* rhombohedral perovskite LAO, Mg-on-Al substitution: DD-RSH-CAM nearest-neighbour Mg–O distance, charge state +1 1.95 angstrom, Mg off-site displacement, q = +1 0.07 angstrom, nearest-neighbour Mg–O distance, charge state -1 2.00 angstrom, Mg off-site displacement, q = -1 0.00 angstrom